DFT results

Q: What does r2SCAN give for an H atom (neighbours Zn at 1.70 Å (which has 4 O); nearest O at 2.33 and 2.37 Å) with the most spin in its sphere at interstitial H (charge 0; as H on metal; nearest metals Zn at 1.7 Å, Ga at 2.4 Å, Zn at 2.5 Å, Ga at 2.8 Å and In at 3.0 Å) in a-InGaZnO₄ obtained at a quenching rate of 270 K ps⁻¹ (remark: a learned potential made the glass; the structure isn't a minimum in HSE06; this form is never the stable one in HSE06)?
A: The l = 0 component of the spin population in the atom's PAW augmentation sphere is 0.235 electrons.